First-principles data

r2SCAN gives Ir2Rh6Ni in P-1 a D(EF) with spin-orbit interaction of 1.29 per eV per atom and an atomization energy per atom with SOC of 5.40 eV per atom.
HSE06 gives Ag2Nb2P6O21 in P63/m a computed electronic band gap of 2.60 eV.
r2SCAN+rVV10 gives BiLa5Se4 in Immm an ε1 at 633 nm of 2.5 and an imaginary dielectric function ε2(633 nm) of 3.9.
r2SCAN predicts that CrP4 in Cc has a stiffness coefficient c46 of 3.8 GPa.
r2SCAN+rVV10 predicts that IrLa4Te3 in Cmmm has a N_5d(EF) of La in states/(eV·La atom) of 1.10, a N_4f(EF) of La in states/(eV·La atom) of 0.10, a N_5d(EF) of Ir in states/(eV·Ir atom) of 0.19, a N_5s(EF) of Te in states/(eV·Te atom) of 0.008 and a N_5p(EF) of Te in states/(eV·Te atom) of 0.099.
r2SCAN+rVV10 predicts that SnZrMnSe3 in Cmcm has a volume of 22.6 Å^3/atom.
r2SCAN gives RuCrTa6 in I4/mmm a CIE 1976 lightness of 79, a color coordinate a* of 1, a b* value of 1 and a C*ab of 1.
r2SCAN gives ordered Hf0.5Ti0.5Ru in P4/mmm a N_5d(EF) of Hf in states/(eV·Hf atom) of 0.15, a N_3d(EF) of Ti in states/(eV·Ti atom) of 0.22 and a N_4d(EF) of Ru in states/(eV·Ru atom) of 0.12.
r2SCAN gives Ti3Sc in Pmmn a spectral reflectance R(λ) at 450 nm of 57 %, a spectral reflectance R(λ) at 550 nm of 57 %, a spectral reflectance R(λ) at 633 nm of 59 % and a spectral reflectance R(λ) at 650 nm of 59 %.
r2SCAN gives Sc2Rh12Si7 in P-3 a Sc-site Vzz of -0.62 ×10²¹ V/m², an asymmetry parameter η of the Sc EFG tensor of 0.00, a magnitude of CQ(Sc) of 3.31 MHz and a frequency of the uppermost Sc NQR line of 0.710 MHz.
r2SCAN gives SnRh4Y3 in R-3m an ε1 at 633 nm of 0.10 and an imaginary dielectric function ε2(633 nm) of 11.
r2SCAN gives InZn8Au2 in C2/m a volume of 16.8 Å^3/atom.